Task: estimate the MACE-MPA-0 (machine-learned potential) result for GaCu2InO4 (C2/m).
Answer: mean atomic volume 13 Å³/atom